amorphous In-Ga-Zn oxide (In:Ga:Zn = 1:1:4), Zn atom (bonded to 4 O; to 5 O without the defect; 2.41 Å from the defect) at interstitial H (charge +1; as a hydroxyl; nearest metals Zn at 2.4 Å, Zn at 2.5 Å, Zn at 2.5 Å, Zn at 2.7 Å and In at 3.2 Å) / HSE06 on r2SCAN geometries (remark: such values missed their lab check; a learned potential made the glass) / ⁶⁷Zn quadrupole coupling constant (C_Q) -21.7 MHz
W(NtBu)2(NMe2)2 adsorbed on bare GaAs(110), coverage 0.55 per nm², intact / rev-vdW-DF2//r2SCAN+rVV10 (remark: the same calculation in r2SCAN+rVV10 missed its lab check) / energy of adsorption, negative when adsorption is favorable -1.12 eV
rhombohedral perovskite LaAlO3, hafnium substitutional on aluminum next to a strontium substitutional on lanthanum, charge 0, atom: O with 1 Al at 1.85 Å, 1 Hf at 2.01 Å, 3 La at 2.53 to 2.99 Å and 1 Sr at 2.79 Å, 2.0 Å from the defect / HSE06 ΔSCF on r2SCAN geometries (remark: such values missed their lab check) / EB(O 1s) − EB(O 1s, perfect crystal) 0.29 eV
the gas-phase abstraction Si(OCH3)4 + Br → Si(OCH2)(OCH3)3 + HBr / collision-limit rate theory on PW6B95-D3(BJ)//ωB97X-D3(BJ) (remark: no saddle was found, and the real rate may be far lower) / log10 rate constant (upper bound, cm3 molecule-1 s-1, 100 °C, high-P limit) -12.8 / log10 rate constant (upper bound, cm3 molecule-1 s-1, 200 °C, high-P limit) -11.6 / log10 rate constant (upper bound, cm3 molecule-1 s-1, 300 °C, high-P limit) -10.8 / log10 rate constant (upper bound, cm3 molecule-1 s-1, 400 °C, high-P limit) -10.2
Zn5 cluster on Rh(111), lowest form found, unreacted with the surface / r2SCAN+rVV10 (remark: this method missed its lab check; a larger cell may hold a lower, longer shape; the slab's magnetism may be an artefact) / energy gain per atom on clustering of isolated adatoms (positive if clustering is favourable) 0.16 eV / E_(N−1) + E1 − EN (adsorbed clusters and isolated adatom) 0.33 eV / energy per atom relative to the bulk metal -0.58 eV / binding energy per atom relative to free atoms (positive = bound) 2.26 eV / E_frag (3 + 2 atoms, fragments adsorbed) 0.39 eV
amorphous HfO2 with 6.7 F/nm², etch step *HfF4 + HCl(g) → *HfF4-Cl + H (on 1 O), where Cl is shared with Hf (HCl splitting its H-Cl bond), at a site where one Hf atom starts bonded to O at 1.96, O at 2.03, O at 2.03, F at 2.16, F at 2.18, F at 2.25, F at 2.43 Å, 1.19 nm² cell / r2SCAN+rVV10 (remark: not checked against measurements; one patch of a glass that a learned potential made; one site of one small amorphous model; the surface is metastable, as it has a lower form) / reactant adsorption energy before reaction (negative means binding) -0.71 eV
amorphous ZrO2/amorphous SiO2 heterostructure, O atom (bonded to 1 Si at 1.60 Å and 1 Zr at 2.00 Å with an angle of 102°; 2.3 Å from the defect's centre; 1.4 Å into the amorphous SiO2 from the interface) at interstitial H (charge -1; 2.5 Å into the amorphous SiO2 from the interface) in a stack / PBEsol ΔSCF on HSE06 geometries (remark: atoms' shifts narrowly missed their lab check; one small model of the interface) / O 1s core-level shift relative to the same atom in the defect-free structure -0.23 eV / initial-state contribution to the O 1s core-level shift relative to the same atom without the defect -0.25 eV / contribution of final-state screening to the oxygen 1s XPS shift compared with the same atom without the defect 0.02 eV
gas-phase reaction SiHCl(NH2)2 + NH3 → SiH(NH2)3 + HCl / transition-state theory with Eckart tunneling on PW6B95-D3(BJ)//ωB97X-D3(BJ) (remark: the same calculation in ωB97M-V missed its lab check on rates) / log10 of the bimolecular rate constant in cm³/(molecule·s) at 100 °C (high-pressure limit) -18.2 / log10 of the bimolecular rate constant in cm³/(molecule·s) at 200 °C (high-pressure limit) -17.4 / log10 of the bimolecular rate constant in cm³/(molecule·s) at 300 °C (high-pressure limit) -16.9 / log10 of the bimolecular rate constant in cm³/(molecule·s) at 400 °C (high-pressure limit) -16.5
W adatom on pseudomorphic 2 ML Cu/Ru(0001) / transition-state theory on PBEsol (remark: not checked against measurements; the adatom is metastable, as it's lower once it enters or rearranges the surface; it's partly embedded in the top layer; functionals disagree on its spin; the added element's arrangement is assumed; the prefactor is assumed, and may be tenfold off) / rate constant k_hop(25 °C) per path, easiest direction 3000 s⁻¹ / rate constant k_hop(100 °C) per path, easiest direction 280000 s⁻¹ / rate constant k_hop(250 °C) per path, easiest direction 5.4e+07 s⁻¹ / rate constant k_hop(400 °C) per path, easiest direction 1.1e+09 s⁻¹
β-Ga2O3, nitrogen substitutional on oxygen next to a vacant oxygen site, on the O site with 4 Ga neighbours at a mean 2.01 Å and the O site with 4 Ga neighbours at a mean 2.01 Å, net spin 1 μB at charge +2 and 0 μB at charge +1, in a metastable form at charge +2 / DFT-HSE06 (remark: such energies were too low in their lab check) / vertical emission energy for recombination of a conduction band electron with the defect in charge state +2 1.58 eV
regular Si-O bond near the interface of HfO2/nitrided SiO2 on Si(001), 1.4 Å into the amorphous SiO2 from interface 2, the first interface of SiO2 with HfO2, total charge 0, reaction: among the atoms of Si-O + a free H atom, a step that breaks Hf-O and Hf-O and forms Hf-O, Hf-O, Hf-O and O-H / r2SCAN + transition-state theory with a kT/h prefactor (remark: one path at one site in one model; a more direct path may be much lower; the path may cross electronic states; may include a change elsewhere in the stack; not checked against measurements) / decadic logarithm of the forward rate constant in 1/s, corrected for zero-point energy, at 125 °C -2.6 / decadic logarithm of the forward rate constant in 1/s, corrected for zero-point energy, at 400 °C 4.0
CH2* → CH* + H* on Al/Ru-terminated RuAl(110) / harmonic transition-state theory on rev-vdW-DF2 (remark: this method missed its lab check on barriers) / log10 of the forward rate constant in s⁻¹ at 200 °C 11.9 / log10 of the forward rate constant in s⁻¹ at 300 °C 12.1 / log10 of the forward rate constant in s⁻¹ at 400 °C 12.3 / log10 of the reverse rate constant in s⁻¹ at 300 °C, per site at unit coverages 5.4
reaction Ir(hfac)(CO)2(g) + 5/2 CH3OH(g) → Ir(s) + 5/2 CHCF(g) + 2 CO2(g) + 5/2 HCHO(g) + 7/2 HF(g), hfac: hexafluoroacetylacetonate / ωB97M(2) with measured sublimation enthalpies (remark: the same calculation in ωB97M-V missed its lab check) / enthalpy change of the reaction at 298 K 7.43 eV
4H-SiC, phosphorus substitutional on silicon next to a vacant carbon site, on the quasi-cubic site of C and the quasi-cubic site of Si, net spin 0 μB at charge +1 and 1 μB at charge 0, in a metastable form at charge +1 / DFT-HSE06 (remark: such values missed their lab check) / FWHM at 0 K of the luminescence from hole capture by a centre of charge 0 0.37 eV
Pd(111) slab, initially bare, with Cl surface coverage of 1.3 atoms per square nanometre, removal of one surface atom as Pd(g), 0.79 nm² cell / rev-vdW-DF2//r2SCAN+rVV10 (remark: not checked against measurements; an upper bound; its electronic state is in doubt; r2SCAN+rVV10's magnetism here may be an artefact) / E_rem, lowest value among the sites found, any ligands sourced from the surface 4.86 eV
HfN (Fm-3m), one added atom of zinc, having taken the site of one N, which it pushed off / DFT-r2SCAN / net Bader charge of zinc -1.11 e / μ(Zn) 0 μB / defect relaxation volume 22.8 Å3 / shortest Zn-N interatomic distance 1.85 angstrom / shortest Zn-Hf interatomic distance 2.39 angstrom
clean h-La2O3(0001) surface, ordered monolayer of the thiol C18H38S (R-SH → RS* + H*, R = octadecyl, H* on a surface anion), 2.99 molecules per nm², 2 per cell / r2SCAN+rVV10 on rev-vdW-DF2 geometries (remark: this kind of calculation missed its lab check; such changes were mostly too negative; includes a rearrangement of the surface) / ΔWF upon coating (vacuum-level offset, band bending not included) -0.22 eV
otherwise bare InSb(110), reaction AsH2C(CH3)3(g) + CH3* → AsHC(CH3)3* + CH4(g) (exchange with a surface group; the molecule's H atom bonds to the surface group's C atom, and the rest of the molecule stays on the surface) at a surface In atom, a neighbouring Sb bears H, 1.80 nm² cell / rev-vdW-DF2//r2SCAN+rVV10 (remark: not checked against measurements) / reactant adsorption energy (negative if bound) -0.75 eV / energy of reaction between isolated reactants and isolated products -1.00 eV / reaction energy from separated reactants to adsorbed products, before desorption -1.17 eV / desorption energy of the gas-phase product 0.17 eV
distorted form of the adsorbate-free c-TaN(100) surface, surface Ta atom (bonded to 5 N, and to Zn and C of the adsorbate; 0.6 Å below the adsorbate-free surface's top heavy atom; one of 2 alike) beside intact adsorbed ZnEt2, coverage 0.65 per nm² / r2SCAN ΔSCF on r2SCAN+rVV10 geometries (remark: its lab check passed, but had no case like this; the thin slab distorts; the surface is metastable, as it has a lower form; the slab is probably too thin, so it may be 0.4 eV off; its calibration, in a metal, may not carry over) / Ta 4f7/2 binding energy (referenced to the Fermi level, calibrated to one measured line) 23.86 eV
a-InGaZnO (In:Ga:Zn = 3:1:1), O atom (bonded to 2 In, 1 Ga and 1 Zn at 1.86 to 2.22 Å), defect-free, quenched sample 6 / LAK on r2SCAN geometries (remark: such values missed their lab check; a learned potential made the glass) / ¹⁷O quadrupole coupling C_Q (eQV_zz/h) -1.83 MHz
Zn2SnO4 (P4122) doped with 3.1×10^21 cm^-3 Ce on Sn sites (25% substitution), periodic array of neutral dopants, at the undoped r2SCAN lattice, no spin-orbit coupling / TASK on r2SCAN geometries (remark: not checked against measurements) / ΔEV on doping (host-core aligned) 0.000 eV / spectral weight retained by the valence band edge 93 % / cerium character of the valence band edge 1.0 % / conduction-band shift ΔEc relative to the undoped crystal, aligned at the host cores 0.304 eV / band-unfolding weight of the CBM state 52 % / Ce contribution to the conduction band minimum 36 %
MoSi2 (I4/mmm), (001) cleavage through a layer of substitutional Ge on Si sites, C11b structure, 2.44 Ge per nm² or 1 per 4 primitive cells of the plane, neutral cell, cut between atomic planes 1.33 Å apart, with Si outermost on both sides / DFT-r2SCAN (remark: not checked against measurements) / W_sep(with Ge) − W_sep(pure) per Ge atom for rigid cleavage -0.77 eV / maximum traction under rigid separation 33.6 GPa / relative change in peak traction with respect to the pure crystal -5.0 %
non-crystalline In-Ga oxide of metal composition In:Ga = 2:1, O atom (bonded to 1 In and 2 Ga; to 2 In and 2 Ga without the defect; 2.89 Å from the defect) at an O vacancy (charge 0; the missing O was bonded to 2 In and 1 Ga; nearest metals Ga at 1.5 Å, In at 1.9 Å, In at 2.4 Å, In at 3.2 Å and Ga at 3.3 Å) / DFT-r2SCAN (remark: such values missed their lab check; a learned potential made the glass) / ¹⁷O quadrupole coupling C_Q (eQV_zz/h) 2.90 MHz / asymmetry ηQ of the quadrupole coupling tensor 0.55
orthorhombic Hf0.5Zr0.5O2(100) on amorphous SiO2, added F atom (bonded to 1 Zr at 2.12 Å and 1 Hf at 2.12 Å with an angle of 122°; 0.4 Å into the orthorhombic Hf0.5Zr0.5O2 from the interface) at an O vacancy with added F (charge +1; 0.4 Å into the orthorhombic Hf0.5Zr0.5O2 from the interface) in a stack / HSE06 ΔSCF (remark: atoms' shifts narrowly missed their lab check; one small model of the interface; the alloy is an ordered stand-in) / core-level F 1s binding energy (from the valence band maximum of orthorhombic Hf0.5Zr0.5O2, calibrated to one measured line) 682.40 eV
rutile SnO2, sulfur substitutional on oxygen, charge +1, spin 1/2, about C2v symmetry, nucleus: Sn with 5 O at 1.96 to 2.10 Å and 1 S at 2.40 Å, 2.4 Å from the atom with the most spin, mean of 2 alike / r2SCAN on HSE06 geometries (remark: this charge is never the stable one; the isotropic part lacks core polarization) / Fermi contact term of the ¹¹⁹Sn hyperfine interaction 126 MHz / anisotropic ¹¹⁹Sn hyperfine coupling constant b (A∥ = a + 2b) 5.54 MHz
α-SiO2 (cristobalite) (101) functionalized with 4.9 NH2 groups per nm², etch step (*O)SiF3 + H2O(g) → *OH + SiF3(OH)(g) (H2O breaking the last Si-O back bond; once the site has reacted with 2 HF), 1.63 nm² cell / transition-state theory on HSE06-D3(BJ)//r2SCAN+rVV10 with a CCSD(T) cluster correction (remark: r2SCAN+rVV10 missed its lab check on barriers; the surface is metastable, as it has a lower form) / log₁₀ of the barrier-crossing rate (s⁻¹ per free site) from the gas phase at 25 °C and 1 Torr -14.2 / log₁₀ of the barrier-crossing rate (s⁻¹ per free site) from the gas phase at 250 °C and 1 Torr -7.6 / log₁₀ of the barrier-crossing rate (s⁻¹ per free site) from the gas phase at 600 °C and 1 Torr -4.0 / log10 of the rate constant in s⁻¹ for reaction from the adsorbed state at 25 °C -8.7 / log10 of the rate constant in s⁻¹ for reaction from the adsorbed state at 250 °C 0.6 / log10 of the rate constant in s⁻¹ for reaction from the adsorbed state at 600 °C 5.5
Si(100)-(2×1), with one F on each dimer atom, surface F atom (bonded to Si, and to Ta of the adsorbate; 0.2 Å above the adsorbate-free surface's top heavy atom) beside intact adsorbed Ta(NMe2)5, coverage 0.85 per nm² / r2SCAN on r2SCAN+rVV10 geometries (remark: at best metastable, as a reacted form is lower) / Q_Bader of F (ground state) -0.85 e / Bader charge of F with the core hole (hole charge included) -0.09 e
HfSi2 (Cmcm), free-standing 0.55 nm thick (001) film, 3 atomic layers, 300 K, current along [1-10] / PBEsol + non-self-consistent spin-orbit coupling on rescaled r2SCAN geometries (remark: not checked against measurements) / ballistic conductance per unit width for a Fermi level shift of -0.2 eV 3.55 G₀/nm / ballistic conductance per unit width for a Fermi level shift of -0.1 eV 3.74 G₀/nm / ballistic conductance per unit width for a Fermi level shift of +0.1 eV 3.84 G₀/nm / ballistic conductance per unit width for a Fermi level shift of +0.2 eV 3.52 G₀/nm
H interstitial near the Si(001) interface with Si2N2O, 0.4 Å into the amorphous Si2N2O from interface 2, bonded to 1 N at charge +1, bonded to 1 N at charge -1 / DFT-HSE06 (remark: one site in one model; a metastable level; the H stays a proton, with its electrons on the stack's own atoms; this method missed its lab check) / vertical (Franck–Condon) transition level from charge state -1 to 0, above EV of Si 0.58 eV / E_rel (q: -1 → 0, after the vertical transition) 0.33 eV / ΔQ between the relaxed geometries of charge states 0 and -1 2.5 amu^½ Å
a-InGaZnO (In:Ga:Zn = 1:4:1), O atom (bonded to 3 Ga at 1.82 to 1.92 Å), defect-free, quenched sample 4 / r2SCAN with semicore states (remark: such values missed their lab check; a learned potential made the glass) / ¹⁷O quadrupole coupling C_Q (eQV_zz/h) 5.36 MHz
surface step Al(CH3)3(ads) → Al(CH3)2(ads) + CH3(ads) on Al/Co-terminated CoAl(110) with a preadsorbed Cl coverage of 6.6 nm⁻², 0.91 nm² cell / RPBE//rev-vdW-DF2 (remark: the saddle has no imaginary mode on a rigid slab; the layer rearranges into a higher form than its reference, and a lower one may exist; DFT didn't follow the whole path) / reverse activation barrier from the separately adsorbed products 1.25 eV
non-crystalline Ga-Zn oxide of metal composition Ga:Zn = 2:1, O atom (bonded to 2 Ga and 1 Zn at 1.81 to 1.98 Å), defect-free, quenched sample 4 / r2SCAN with semicore states (remark: such values missed their lab check; a learned potential made the glass) / ¹⁷O quadrupole coupling C_Q (eQV_zz/h) 5.13 MHz